{"compound": "a parallel bilayer of CdI2-type CaCl2 with its upper layer shifted 7/12 of the cell's long diagonal from AbC CaB stacking", "system": "sites lettered from the bottom, anions in capitals, AbC AbC is at 1/3", "method": "r2SCAN+rVV10", "remark": "not checked against measurements", "relative energy with respect to AbC AbC stacking [meV per unit cell]": -1.03, "interlayer distance between facing atomic planes [Å]": 3.005}
{"compound": "monolayer of CdCl2 stacked on an identically oriented ZrSe2 monolayer in the AbC BcA arrangement", "system": "stacking notation starts at the bottom, capitals mark anions, common in-plane lattice imposed on the layers", "method": "optB86b-vdW", "remark": "not checked against measurements; sensitive to the choice of valence shells", "relative energy with respect to AbC AbC stacking [meV per unit cell]": 11.42, "interlayer distance between facing atomic planes [Å]": 3.104}
{"compound": "parallel bilayer of MgCl2 on PtS2 with its upper layer shifted 7/12 of the cell's long diagonal from AbC CaB stacking", "system": "lateral sites named A, B, C from below, anions in upper case, cations in lower case, layers strained to a common in-plane lattice, AbC AbC at 1/3", "method": "r2SCAN+rVV10", "remark": "not checked against measurements", "relative energy with respect to AbC AbC stacking [meV per unit cell]": 5.78, "interlayer distance between facing atomic planes [Å]": 3.191, "potential step (top vacuum minus bottom vacuum) [mV]": 126.2}
{"compound": "ZrSSe/HfSe2 stack with the upper layer slid 5/12 of the long diagonal away from AbC CaB stacking, ZrSSe uppermost in Se-Zr-S order from the bottom", "system": "lateral sites named A, B, C from below, anions in upper case, cations in lower case, layers strained to a common in-plane lattice, AbC AbC at 1/3", "method": "r2SCAN+rVV10", "remark": "not checked against measurements", "relative energy with respect to AbC AbC stacking [meV per unit cell]": 12.67, "interlayer distance between facing atomic planes [Å]": 3.175, "potential step (top vacuum minus bottom vacuum) [mV]": 37.7}
{"compound": "HfSe2-supported SnSSe layer (S-Sn-Se upward) in AbC CaB registry", "system": "stacking notation starts at the bottom, capitals mark anions, common in-plane lattice imposed on the layers", "method": "rev-vdW-DF2", "remark": "not checked against measurements; sensitive to the choice of valence shells", "relative energy with respect to AbC AbC stacking [meV per unit cell]": 92.58, "interlayer distance between facing atomic planes [Å]": 3.639}
{"compound": "a bilayer of ZrSSe (S-Zr-Se from the bottom) on SnS2 in AbC BcA stacking", "system": "sites lettered from the bottom, anions in capitals, strained to a common lattice", "method": "LDA", "remark": "not checked against measurements", "relative energy with respect to AbC AbC stacking [meV per unit cell]": 28.86, "interlayer distance between facing atomic planes [Å]": 2.913, "potential step (top vacuum minus bottom vacuum) [mV]": 49.6, "interlayer shear mode frequency in the rigid-layer approximation [cm^-1]": 12.5, "interlayer breathing mode of rigid layers [cm^-1]": 34.1}
{"compound": "ZrSe2-supported SnSSe layer (Se-Sn-S upward) in AbC CaB registry", "system": "stacking notation starts at the bottom, capitals mark anions, common in-plane lattice imposed on the layers", "method": "r2SCAN+rVV10", "remark": "not checked against measurements", "relative energy with respect to AbC AbC stacking [meV per unit cell]": 80.67, "interlayer distance between facing atomic planes [Å]": 3.754, "potential step (top vacuum minus bottom vacuum) [mV]": -190.6}
{"compound": "a parallel bilayer of MgBr2 on SnSe2 midway between AbC AbC and AbC BcA stacking", "system": "sites lettered from the bottom, anions in capitals, strained to a common lattice", "method": "r2SCAN+rVV10", "remark": "not checked against measurements", "relative energy with respect to AbC AbC stacking [meV per unit cell]": 13.19, "interlayer distance between facing atomic planes [Å]": 3.398, "potential step (top vacuum minus bottom vacuum) [mV]": 99.2}
{"compound": "a bilayer of PtSSe (S-Pt-Se from the bottom) on PtS2 in AbC CaB stacking", "system": "sites lettered from the bottom, anions in capitals, strained to a common lattice", "method": "r2SCAN+rVV10", "remark": "not checked against measurements", "relative energy with respect to AbC AbC stacking [meV per unit cell]": 114.38, "interlayer distance between facing atomic planes [Å]": 3.698, "potential step (top vacuum minus bottom vacuum) [mV]": 719.1}